First-principles data

compound; space group; functional; basal-plane hole effective mass [m0]; hole effective mass along [001] [m0]
Cs2TlCaCl5; P4/mmm, tetragonal; r2SCAN+rVV10; 1.2; 2.2